{"compound": "tetragonal LaNiGa3", "space_group": "I4mm", "system": "+1.5% uniaxial strain along [001]", "method": "r²SCAN", "cell volume per atom [Å³ per atom]": 18.8}
{"compound": "monoclinic Ba2Pd2SeS3", "space_group": "C2", "method": "HSE", "calculated band gap [eV]": 1.50}
{"compound": "tetragonal MnCoAl", "space_group": "I4mm", "method": "GGA-PBEsol", "formation energy per atom [eV per atom]": -0.22}
{"compound": "hexachlorobenzene (C6Cl6)", "system": "-0.5% biaxial strain in the (100) plane", "method": "HSE06+D3", "cell volume per atom [Å³ per atom]": 20.0}
{"compound": "orthorhombic Mo2NbSnS8", "space_group": "Amm2", "system": "-1.6% uniaxial strain along [001]", "method": "r2SCAN+D3(BJ)", "a-axis lattice constant [angstrom]": 12.17, "unit-cell edge length b [angstrom]": 6.827, "c-axis length [angstrom]": 11.29, "crystallographic density D_x [g/cm^3]": 4.674, "average nearest-neighbor distance ⟨d_NN⟩ [angstrom]": 2.434, "d_min(Sn–first shell) [angstrom]": 2.537}
{"compound": "orthorhombic CS2", "space_group": "Cmce", "system": "-1.6% biaxial strain in the (001) plane", "method": "CAM-B3LYP", "photon energy at which the absorption coefficient reaches 10 μm⁻¹ [eV]": 7.146, "reflectance R at λ = 589 nm [%]": 8.736, "n at 589 nm": 1.839, "optical constant k at λ = 589 nm": 0.000, "n at 193 nm": 2.477, "optical constant k at λ = 193 nm": 0.000}
{"compound": "alpha-Cs2CdI4", "space_group": "P21/m", "method": "TASK", "calculated direct gap E_g,dir [eV]": 4.386}
{"compound": "Hf2Si", "space_group": "I4/mcm", "method": "r²SCAN", "density of states N(E) averaged over approximately E_F ± 0.2 eV [states/eV per atom]": 0.340}
{"compound": "monoclinic MgVI4", "space_group": "P2/m", "method": "PET-OMat-S+D3(BJ) (machine-learned potential)", "formation energy per atom [eV per atom]": -1.05}
{"compound": "tetragonal Mo3Ir2", "space_group": "P4/mmm", "method": "PET-OMAD-S (machine-learned potential)", "B_0 [GPa]": 287}
{"compound": "tetragonal CoPtNi2", "space_group": "I-4m2", "method": "r²SCAN", "cell volume per atom [Å³ per atom]": 12.0}
{"compound": "rhombohedral PbSb2S4", "space_group": "R-3m", "method": "rev-vdW-DF2", "CBM effective mass [m₀]": 0.21}